Simulation summary

| Crystal | Space group | Method | Formation energy per atom [eV atom⁻¹] |
|---|---|---|---|
| NbTe3 | P21/m | vdW-DF-cx | -0.3 |
| Li5InSn | R3m | r²SCAN | -0.4 |